DFT results

Within r²SCAN, a neutral Ta vacancy (V_Ta) in tetragonal Ta5Si3 (Wyckoff 4c, x = 0, y = 0, z = 0, tantalum-rich) is found to have an E_f of 2.50 eV.
A neutral Ga vacancy (V_Ga) in ScFe6Ga6 in #71 (4g site at (0, 0.33, 0), under Ga-rich conditions) was studied in r²SCAN, where its E_f equals 2.09 eV.
Within r²SCAN, a neutral vanadium vacancy (Vac_V) in V3Se4 in #12 (2a site (0, 0, 0), V-rich conditions) is found to have an E_f of 2.30 eV.
A neutral La vacancy (V_La) in La10Si8O3 in #191 (6l site at (0.21, 0.42, 0), under La-rich conditions) was studied in r²SCAN, where its E_f equals 2.01 eV.
Within r²SCAN+rVV10, a neutral Mn vacancy (V_Mn) in K2Mn2C12O12·2H2O in #14 (at the Mn-rich extreme) is found to have an E_f of 4.13 eV.
Within r²SCAN, a neutral O vacancy (V_O) in Cu2MgO3 in #59 (4e site (0.25, 0.1, 0.89), under O-rich conditions) is found to have an E_f of 3.11 eV.
Within r²SCAN, a neutral Se vacancy (V_Se) in CuZn2AlSe4 in #121 (at the Se-rich extreme) is found to have an E_f of 3.71 eV.
Within r²SCAN, a neutral Nb vacancy (V_Nb) in CaNb2O4 in #57 (4d site (0.16, 0.75, 0.25), under Nb-rich conditions) is found to have an E_f of 3.66 eV.
A neutral Cu vacancy in Zr2CuSi4 in Cmcm (Cu-rich) was studied in r²SCAN, where its E_f equals 1.42 eV.
Within r²SCAN, a neutral Ge vacancy (V_Ge) in FeGe2 in #140 (at the Ge-rich extreme) is found to have an E_f of 1.21 eV.
A neutral P vacancy (V_P) in monoclinic ZnP2 (4e site (0.08, 0.74, 0.89), under P-rich conditions) was studied in r²SCAN, where its E_f equals 2.65 eV.
Within r²SCAN, a neutral Ni vacancy in YNiAl4Ge2 in R-3m (Ni-rich) is found to have an E_f of 2.89 eV.
Within r²SCAN, a neutral Mn vacancy (V_Mn) in L21 Ir2MnGa (at the Mn-rich extreme) is found to have an E_f of 1.93 eV.
Within r²SCAN, a neutral F vacancy (V_F) in BaMnAsF in #129 (at the F-rich extreme) is found to have an E_f of 6.49 eV.
A neutral Ta vacancy in La3TaO7 in P-1 (site 1b at 0 0 0.5, Ta-rich) was studied in r²SCAN, where its E_f equals 16.03 eV.
A neutral Sn vacancy (V_Sn) in SrSn3Sb4 in #62 (Wyckoff 4c, x = 0.46, y = 0.25, z = 0.85, tin-rich) was studied in r²SCAN+rVV10 (remark: ends as Sb on Sn's site beside a vacancy of Sb), where its E_f equals 1.48 eV.
A neutral Ru vacancy (V_Ru) in YRu2Si2 in #139 (at the Ru-rich extreme) was studied in r²SCAN, where its E_f equals 2.68 eV.
Within r²SCAN, a neutral Sc vacancy (V_Sc) in Sc5Ge3 in #193 (4d position, fractional coordinates 1/3, 2/3, 0, scandium-rich environment) is found to have an E_f of 2.31 eV.
A neutral Ba vacancy (V_Ba) in Ba4SiP4 in #218 (8e site (0.15, 0.15, 0.15), under Ba-rich conditions) was studied in r²SCAN+rVV10, where its E_f equals 4.71 eV.
Within r²SCAN, a neutral Co vacancy (V_Co) in FeCoAl12 in #38 (at the Co-rich extreme) is found to have an E_f of 2.48 eV.
Within r²SCAN, a neutral Si vacancy in HfSiO4 in I41/amd (Si-rich) is found to have an E_f of 13.75 eV.
A neutral Al vacancy (V_Al) in ZnAl2GeN4 in #121 (at the Al-rich extreme) was studied in r²SCAN, where its E_f equals 9.41 eV.
A neutral Sr vacancy (V_Sr) in Sr2ScGaO5 in #46 (at the Sr-rich extreme) was studied in r²SCAN, where its E_f equals 8.51 eV.
A neutral Co vacancy (V_Co) in Zr6CoGa2 in #189 (at the Co-rich extreme) was studied in r²SCAN, where its E_f equals 1.42 eV.